Computed values

Calculations on GdO6SbSn in P312, No. 149 with DFT-HSE06 yield a calculated direct band gap of 5.05 eV.

Calculations on Ba3CuAg in C2/m with r2SCAN+rVV10 yield a cell volume per atom of 41.1 A^3/atom.